compound; space group; case; theory; remark; result
gas-phase reaction SiH3CH2CHCH2 → CH2CHCH2 + SiH3; -; -; a collision-limit estimate on r2SCAN-D4//PBE0-D3(BJ) with Lindemann falloff; not checked against measurements; log10 of the upper-bound first-order rate constant (s⁻¹) at 300 °C under 100 Pa of N2 -6.1
pristine monoclinic HfO2(-111); -; one impact of a neutral 15 eV Ar atom, incident along the normal, aimed at a point 0.1 Å from the highest atom, which is O, on a line that passes 0.10 Å from O at the top and 1.82 Å from Hf 0.9 Å below the top, slab at 0 K, at the moment of the greatest force on the projectile; r2SCAN molecular dynamics; one trajectory, not a mean; "net force on the projectile 17.5 eV/Å; projectile–nearest O distance 1.74 Å; projectile depth below the topmost host atom (negative if above) -1.42 Å; projectile KE 5.69 eV"
aqueous conversion of [Ni(CH3O3S)(H2O)5]⁺ (octahedral, triplet, ligand bound by 1 sulfuryl O) to [Ni(CH3O3S)(H2O)4]⁺ (octahedral, triplet, ligand bound by 2 sulfuryl O); -; "balanced by liquid water; ligand, in any protonation state: methanesulfonate"; LC-ωPBE-D3(BJ)/SMD//B3LYP-D4 with no outer waters; not checked against measurements; ΔG° at 25 °C 19.5 kJ/mol
wurtzite ZnO; -; C dopant on an O site (C_O), ground-state configuration in each charge state; hybrid DFT (HSE06); not checked against measurements; "lowest principal elastic dipole moment at charge -1 and E_F = E_v (positive sign: defect expands the lattice) 0.1 eV; intermediate principal value of the force dipole tensor (elastic dipole, positive for dilation of the crystal) in the -1 charge state, E_F at the valence band top 4.0 eV; largest elastic dipole eigenvalue at charge -1, Fermi energy at the valence-band maximum (positive if the lattice expands) 4.1 eV"
clean TiN(100); -; "reaction Ru(tmm)(CO)3 → Ru(tmm)(CO)2* + CO* (Ru(tmm)(CO)3 = tricarbonyl(trimethylenemethane)ruthenium) at a full inhibitor layer of trimethoxy(propyl)silane (bound by Si(nPr)(OMe)3 → SiC5H13O2* + CH3O*; 1.7 per nm²), less one molecule per cell,, supercell area of 1.78 nm²"; optB88-vdW//r2SCAN+rVV10; not checked against measurements; "transition-state energy relative to the separated reactants -0.65 eV; energy barrier with respect to the adsorbed state 0.87 eV; transition-state destabilization by the inhibitor (positive if raised), inhibited minus uninhibited surface at their respective best sites -0.08 eV; reaction energy with the products still adsorbed, referenced to the separated reactants -0.86 eV"
pyridine on clean Ni(111); -; intact molecule, surface coverage 1.20 nm^-2; r2SCAN+rVV10; -; "shortest C-Ni bond length between adsorbate and surface 2.06 Å; shortest N-Ni bond length between adsorbate and surface 1.95 Å; largest Δr(C–C) upon adsorption 0.056 Å; largest change in C-N bond length on adsorption 0.051 Å"
a-InGaZnO4 cooled at a rate of 270 × 10¹² K/s; -; "O atom (bonded to 2 In and 1 Ga; 3.04 Å from the defect) at interstitial H (charge -1; as a hydroxyl; nearest metals Ga at 2.3 Å, Ga at 2.8 Å, In at 3.3 Å, In at 3.3 Å and In at 3.6 Å)"; DFT (r2SCAN); "not checked against measurements; a learned potential made the glass; metals trap two of the electrons, and in HSE06 such forms are almost never as stable as charge +1; without the cell's charged background, about 0.2 eV higher per unit of positive charge; with the core hole its sign may differ"; "initial-state O 1s binding energy relative to the average for oxygen in the defect-free film -0.26 eV; initial-state ΔBE(O 1s) vs. the same atom without the defect 0.01 eV"
H-terminated Si(100)-(2×1), one H per dimer atom, after substituting F for 1.7 H per nm²; -; reaction H(surface) + HF(g) → F(surface) + H2(g), cell area 1.18 nm²; r2SCAN+rVV10; this method missed its lab check on metals; "ΔE_r averaged over coverage from 0 to this value -1.02 eV; coverage-averaged reaction energy, 0.8 nm⁻² → this coverage -1.02 eV"
corundum (Al2O3); -; Sn dopant on an Al site (Sn_Al), charge 0, spin 1/2, about C3 symmetry, nucleus: Al with 6 O at 1.85 to 1.97 Å, 3.67 Å from the atom with the most spin, mean of 3 alike; PBEsol on HSE06 geometries; "this charge is never the stable one; the isotropic part lacks core polarization"; "²⁷Al isotropic hyperfine coupling constant 5.01 MHz; ²⁷Al anisotropic hyperfine constant b (A∥ = a + 2b) 0.31 MHz"
wurtzite AlN; No. 186; Ge dopant on a N site (Ge_N), charge +1, spin 1, about Cs symmetry, nucleus: Al with 4 N at 1.86 to 1.93 Å, 4.71 Å from the atom with the most spin, mean of 2 alike; r2SCAN on HSE06 geometries; the sign means little, as η is near 1; e²qQ/h of ²⁷Al -5.63 MHz
the W adatom on bcc W(110); -; ideal cut; PBEsol + transition-state theory with r2SCAN vibrations; the same calculation in r2SCAN missed its lab check; "log10 of the in-plane defect diffusivity perpendicular to [001] in cm²/s at 300 °C -11.1; log10 of the surface-layer thickness times mass-transport surface diffusivity, δD_s, in cm³/s at 100 °C, transverse to [001] -41.7; log10 of the surface-layer thickness times mass-transport surface diffusivity, δD_s, in cm³/s at 300 °C, transverse to [001] -30.6; log10 of the surface-layer thickness times mass-transport surface diffusivity, δD_s, in cm³/s at 400 °C, transverse to [001] -27.5"
step in which adsorbed CH3C(O)CHC(CH2)O and adsorbed O react to give adsorbed CH2C(O)CHC(CH2)O and adsorbed OH on Co(0001); -; -; harmonic transition-state theory on RPBE//rev-vdW-DF2; the barrier may be too low, as DFT didn't follow the whole path; "log10 of the forward rate constant in site⁻¹ s⁻¹ at 200 °C and unit coverages 3.6; log10 of the forward rate constant in site⁻¹ s⁻¹ at 300 °C and unit coverages 5.2; log10 of the forward rate constant in site⁻¹ s⁻¹ at 400 °C and unit coverages 6.3; log10 of the site-normalized backward rate constant in s⁻¹ at unit coverages, 300 °C 8.5"